DFT results

* HF_ads on molybdenum (111): rev-vdW-DF2 (remark: this method missed its lab check on binding energies) ΔG of adsorption at 200 °C and a pressure of 10 Pa, harmonic adsorbate model 0.44 eV, ΔG of adsorption at 300 °C and a pressure of 10 Pa, harmonic adsorbate model 0.65 eV, ΔG of adsorption at 400 °C and a pressure of 10 Pa, harmonic adsorbate model 0.85 eV
* SiBrCl3 adsorbed on the Si-terminated Mo3Si(110) surface: optB88-vdW//rev-vdW-DF2 (remark: the same calculation in rev-vdW-DF2 missed its lab check on binding energies; an adsorbed state has a lower form, perhaps behind a barrier) ΔG of adsorption at 200 °C and a pressure of 10 Pa, harmonic adsorbate model 0.66 eV, ΔG of adsorption at 300 °C and a pressure of 10 Pa, harmonic adsorbate model 0.91 eV, ΔG of adsorption at 400 °C and a pressure of 10 Pa, harmonic adsorbate model 1.15 eV
* HCHO_ads on ruthenium (10-11): r2SCAN+rVV10//rev-vdW-DF2 (remark: the same calculation in rev-vdW-DF2 missed its lab check on binding energies) ΔG of adsorption at 200 °C and a pressure of 10 Pa, harmonic adsorbate model -0.96 eV, ΔG of adsorption at 300 °C and a pressure of 10 Pa, harmonic adsorbate model -0.69 eV, ΔG of adsorption at 400 °C and a pressure of 10 Pa, harmonic adsorbate model -0.43 eV
* NO adsorbed on Si-terminated hexagonal MoSi2(10-11): r2SCAN+rVV10//rev-vdW-DF2 (remark: the same calculation in rev-vdW-DF2 missed its lab check on binding energies; some starts fell apart, so it may be short-lived) ΔG of adsorption at 200 °C and a pressure of 10 Pa, harmonic adsorbate model -1.34 eV, ΔG of adsorption at 300 °C and a pressure of 10 Pa, harmonic adsorbate model -1.07 eV, ΔG of adsorption at 400 °C and a pressure of 10 Pa, harmonic adsorbate model -0.81 eV